DFT results

Compound  Symmetry  Case  Theory  Remark  Result  measured
PbO  I4/m  -  DFT-r2SCAN  -  lowest optical phonon at the zone centre (negative if imaginary) 25.78 cm⁻¹; mean lattice thermal conductivity at 300 K 3.429 W/(m K); lattice thermal conductivity along the c axis at 300 K 9.100 W/(m K); mean lattice thermal conductivity at 300 K with a single isotope of each element 3.435 W/(m K)  PbO (phase not stated): thermal conductivity 2.77 W/(m K) (ceramic, 311 K, not fully dense, bulk density 7.98 g/cm3, high vacuum apparatus), thermal conductivity 2.9 W/(m K) (polycrystal, 311 K)
TiRu2NiAl2  Cmmm, orthorhombic  same cell size and shape as TiRu2RhAl2  PET-OMat-S (machine-learned potential)  -  lowest optical phonon at the zone centre (negative if imaginary) 144.4 cm⁻¹  -
Zr2CoIr3In2  C222, orthorhombic  -  DFT-r2SCAN  -  lowest optical phonon at the zone centre (negative if imaginary) 48.58 cm⁻¹  -
BaH2CdO2Cl2  P3m1, trigonal  -  MACE-MPA-0 (machine-learned potential)  -  lowest optical phonon at the zone centre (negative if imaginary) 31.92 cm⁻¹  -
Sc2SiGeSe6  R3  -  rVV10  -  lowest optical phonon at the zone centre (negative if imaginary) 72.87 cm⁻¹  -
InTe (indium monotelluride)  C2/m, monoclinic  -  HSE06+D3(BJ)  -  lowest optical phonon at the zone centre (negative if imaginary) 30.76 cm⁻¹  -
V2Rh  Fd-3m, cubic  same cell size and shape as Fe2Rh  DFT-r2SCAN  -  lowest optical phonon at the zone centre (negative if imaginary) 138.8 cm⁻¹  -
InAlSSe  Pm  -  r²SCAN+D3(BJ)  -  lowest optical phonon at the zone centre (negative if imaginary) 50.41 cm⁻¹  -
FeSi-type ruthenium monosilicide  -  ε_[110] = -0.5%, uniaxial  DFT-PBEsol  -  lowest optical phonon at the zone centre (negative if imaginary) 163.7 cm⁻¹  -
L12 Pt3In  -  -  DFT-PBEsol  -  lowest optical phonon at the zone centre (negative if imaginary) 103.2 cm⁻¹; electron-phonon coupling constant λ 0.394; electrons' mean free path at 300 K 5.647 nm  -
HfZr3Zn2  P4mm  -  PET-OMat-S (machine-learned potential)  -  lowest optical phonon at the zone centre (negative if imaginary) 72.33 cm⁻¹  -
Zn6S2TeSe3  P1, triclinic  under uniaxial strain of +1.5% in the [001] direction, other dimensions fixed  DFT-PBEsol  -  lowest optical phonon at the zone centre (negative if imaginary) 54.95 cm⁻¹  -
LuAl2Ga2N5  R3m  -  DFT-PBEsol  -  lowest optical phonon at the zone centre (negative if imaginary) 43.65 cm⁻¹; mean electronic relative permittivity 5.959; long-wavelength refractive index (mean over directions) 2.441; birefringence (extraordinary less ordinary index) -0.123  -
Al4GeHfO10  Amm2, orthorhombic  at p = 10 GPa  DFT-r2SCAN  -  lowest optical phonon at the zone centre (negative if imaginary) 127.8 cm⁻¹  -
Cd4HgS3Te2  R3m, rhombohedral  sheared by +4.5% between the [11-20] and [1-100] axes  PET-OMat-S (machine-learned potential)  -  lowest optical phonon at the zone centre (negative if imaginary) 19.35 cm⁻¹  -
FeSi2  Fm-3m  +3.6% biaxial strain in the (001) plane, other dimensions held  DFT-HSE06  doubtful: differences from other cells or methods may come from unequal k-meshes, smearings or other settings  lowest optical phonon at the zone centre (negative if imaginary) 203.7 cm⁻¹  -